DFT results

Cu2Zn3(AsO4)4 (P1) was studied in derived from AMSET without the carriers' screening of phonons (r2SCAN's bands fitted to HSE06's, with spin-orbit coupling), and from the phonons' Boltzmann equation (r2SCAN+U), where its peak n-type ZT at 900 K with the lattice thermal conductivity scaled from 300 K equals 0.0398.
Within derived from AMSET without the carriers' screening of phonons (r2SCAN's bands fitted to HSE06's, with spin-orbit coupling), and from the phonons' Boltzmann equation (r2SCAN+U), CaCu2O4 (I41/a) is found to have a peak n-type ZT at 900 K with the lattice thermal conductivity scaled from 300 K of 0.117.